Computed values

| Formula | Case | Theory | Remark | Result |
|---|---|---|---|---|
| Ni substituting for Si at the Σ11 (113)[1-10] symmetric tilt grain boundary in fluorite NiSi2 | substituting on the most open Si site, one antisite atom per 0.72 nm² | r2SCAN | not checked against measurements | solute segregation energy, referenced to a substitutional site in bulk NiSi2 (negative values favour segregation) 0.38 eV |
| HfCl2(NH3) → HfCl(NH3) + Cl (gas phase) | - | B2GP-PLYP-D3(BJ)//ωB97X-D3(BJ) | not checked against measurements | bond dissociation energy (BDE) at 0 K 4.89 eV |
| vapor-phase conversion of Rh(CH2CHCH2)3 and SiH2Cl2 into Rh(CH2CHCH2)2Cl and SiH2ClCH2CHCH2 by exchange of ligands | - | ωB97X-D3(BJ) | - | ΔS‡ (298 K, 1 bar, singlet path, vs. separated reactants) -185.1 J/(mol K); vibrational zero-point component of Δ‡H on the singlet PES referenced to the separated reactants 6.3 kJ mol⁻¹ |
| tetragonal (P42/nmc) ZrO2:Y with Y at a cation-site fraction of 12.5% and compensating V_O at an O-site fraction of 3.12% | coherent with the (111) plane of the polar phase at 0% biaxial strain, in its own most stable orientation, one SQS supercell (Zr28Y4O62) | r2SCAN+rVV10 | the tetragonal cell is distorted, and is tetragonal only on average | mean Born charge of yttrium 3.97 e; mean Born charge of zirconium 5.37 e; mean Born charge of oxygen -2.68 e |
| OH-terminated amorphous SiO2 (4.1 OH nm⁻²) | reaction O-[C3H9Si]* + AlCl3 → O-AlCl2* + [C3H9Si]Cl at a full inhibitor layer of (dimethylamino)trimethylsilane (bound by SiMe3(NMe2) + H* → SiC3H9* + C2H7N; 2.8 per nm²), less one molecule per cell,, in-plane cell area 1.45 nm², pressure of the gas 10 Pa | transition-state theory on ωB97M-V//r2SCAN+rVV10 | not checked against measurements; one patch of a glass that a learned potential made; the slab has a lower form; with estimated vibrations | log₁₀ of the net reaction rate per surface site (s⁻¹) at 150 °C, side reactions ignored -4.5; log₁₀ of the net reaction rate per surface site (s⁻¹) at 250 °C, side reactions ignored -1.2; log₁₀ of the net reaction rate per surface site (s⁻¹) at 350 °C, side reactions ignored -0.4 |
| Zn-site-doped ZnO (P63mc, [B]/([B]+[Zn]) = 6.25%, N_B = 2.6×10²¹ cm⁻³) | neutral dopants in a periodic supercell, undoped r2SCAN lattice parameters, without SOC | HSE06 on r2SCAN geometries | this method missed its lab check | conductivity effective mass along c (pristine host, rigid-band model, same electron density) 0.538 mₑ; optical effective mass for E ⊥ c (pure host, rigid bands, equal electron count) 0.557 mₑ |
| reaction Pt(MeCp)(CH3)2* → Pt(CH3)2* + (MeCp)* on Si-terminated PtSi(011) (axes b < a < c) | - | rev-vdW-DF2 | this method missed its lab check; the barrier may be far too high, as the path may not begin at the reactant's lowest pose | activation energy (Ea) relative to the adsorbed reactant state 0.65 eV |
| GaOCl → GaCl + O (gas phase) | - | r2SCAN-D4//ωB97X-D3(BJ) | not checked against measurements | bond dissociation energy (BDE) at 0 K 3.25 eV |
| As substituting for S in free-standing monolayer 1T-ZrS2 | - | r2SCAN+rVV10 | not checked against measurements | E_f (q = 0) vs. solid As and α-S 3.08 eV |
| In-Ga-Zn oxide (amorphous, 4:1:1 metal atomic ratio) | 12 O atoms (those within 4 Å of the defect) at an O vacancy (charge 0; the missing O was bonded to 1 In and 2 Ga; nearest metals Ga at 1.4 Å, In at 1.9 Å, Ga at 2.0 Å, In at 3.5 Å and In at 3.6 Å) | r2SCAN | not checked against measurements; a learned potential made the glass | average defect-induced change in the initial-state O 1s binding energy of the same atoms 0.05 eV |
| extra Na atom in organosilicate glass (SiCOH) whose bridges are one-quarter CH2 | charge q = +1, EF − E_VBM = Eg/2, mean of the per-cell minimum-energy sites | DD-PBE0 on r2SCAN geometries | not checked against measurements; the glass is a bond-switching model | solution energy relative to a free sodium atom -2.50 eV |
| In-Ga-Zn oxide (amorphous, 5:1:3 metal atomic ratio) | In atom (bonded to 6 O; to 5 O without the defect; 2.85 Å from the defect) at interstitial H (charge -1; as a hydroxyl; nearest metals Zn at 2.5 Å, Zn at 2.6 Å, Zn at 2.6 Å, In at 2.9 Å and In at 2.9 Å) | r2SCAN | such values missed their lab check, which had only other elements; a learned potential made the glass; metals trap two of the electrons, and in HSE06 such forms are almost never as stable as charge +1; includes a lasting rearrangement of the glass | ¹¹⁵In NMR quadrupolar coupling parameter C_Q -244 MHz; electric field gradient asymmetry parameter 0.75 |